r²SCAN+U+rVV10 gives MgCo2Mn4O12 [C2] an other spins edge below the valence band top of 0.44 eV and an other spins edge above the conduction band bottom of 0.61 eV.
DFT-r2SCAN gives AuCuO2 [R-3m] a states at the Fermi level per eV per atom of its element (Cu 3d) of 0.15, a states at the Fermi level per eV per atom of its element (Au 5d) of 0.26 and a states at the Fermi level per eV per atom of its element (O 2p) of 0.11.